First-principles data

* ZrV2N3 in P4/mmm: r2SCAN+rVV10 ΔEf -1.45 eV atom⁻¹
* Lu₃YBa₄O₁₀ in No. 5: r2SCAN+D3(BJ)-ATM electron band mass 0.53 m_e